Simulation summary

* Cr3Pt3Au2 [Cmmm]: r2SCAN (remark: not the ground state; doubtful: the cell and its end members may not have kept one structure) mixing energy relative to Cr3Pt5 and Cr3Au5 in the Cmmm structure 41.51 meV atom⁻¹